Calculated properties

tetragonal HfZrO₄ (HZO) (I4₁md, no. 109), V_O⁰ (site 5 of 5), 48-atom supercell | DSH | theoretical largest energy gap near the Fermi level 3.737 eV | theoretical E_gap (HOMO-LUMO) 2.762 eV